DFT results

At the r²SCAN on HSE06 geometries level, Ge on Al's site next to Ge on Al's site in wurtzite AlN (space group P63mc) (charge +1, spin 1/2, about Cs symmetry, nucleus: Al with 4 N at 1.88 to 1.90 Å, 6.23 Å from the atom with the most spin, mean of 2 alike) (remark: this charge is never the stable one) shows an aluminum-27 nuclear quadrupole coupling eQV_zz/h of 1.82 MHz and an integrated spin magnetization in the atom's Voronoi volume of 0.003 electrons. According to PBEsol on HSE06 geometries, a sulfur atom occupying an oxygen lattice site in α-Al2O3 (charge +1, spin 1/2, about C2 symmetry, nucleus: Al with 5 O at 1.77 to 2.09 Å and 1 S at 2.28 Å, 2.28 Å from the atom with the most spin, mean of 2 alike) (remark: this charge is never the stable one) has an aluminum-27 nuclear quadrupole coupling eQV_zz/h of -7.36 MHz and an integrated spin magnetization in the atom's Voronoi volume of 0.015 electrons.